First-principles data

Q: What does DFT (PBEsol) give for GeSi5 (P3m1) (at 1 GPa) (remark: without LO-TO splitting)?
A: The highest-frequency Γ mode without LO–TO splitting is 504 1/cm.

Q: What does HSE06@PBE give for ordered In0.5Ga0.5Se (P63mc, No. 186) (-1.5% biaxial strain in (0001), no Poisson relaxation)?
A: The theoretical band gap is 1.38 eV.

Q: What does DFT (PBEsol) give for GaScAl2O6 (R3) (-2.25% biaxial strain in the (0001) plane)?
A: The strain-induced change in total energy is 15.47 meV per atom and the average in-plane normal stress (+ tensile, − compressive) is -11.35 GPa.

Task: estimate the RPBE result for InGaO3 (R32, No. 155).
Answer: electron band mass 0.15 m_0

Q: What does GFN1-xTB (tight binding) give for IrNi3Si4 (Pm, No. 6) ((010)-plane biaxial strain: -0.75%) (remark: doubtful: it relaxed to a cell whose proportions differ from the given one's by over 8%)?
A: The strain-induced change in total energy is 0.705 meV per atom and the average in-plane normal stress (+ tensile, − compressive) is -1.022 GPa.

Q: What does DFT (PBE) give for Ni3Al4 (C2/m, No. 12) ((100)-plane biaxial strain: +2.4%)?
A: The near-Fermi-level density of states (DOS, window half-width ≈ 0.2 eV) is 0.503 states/eV per atom.

Task: estimate the DFT (PBE) result for ordered Ge0.2Si0.8 (Imma, No. 74).
Answer: orientationally averaged effective hole mass (harmonic average) 0.192 m_0

Task: estimate the PW91 result for Mn2CoNiSb2 (R3m) (at 3 GPa).
Answer: near-Fermi-level density of states (DOS, window half-width ≈ 0.2 eV) 0.352 states/eV per atom, spin polarization near EF 95.34 % and maximum local spin moment 3.402 μ_B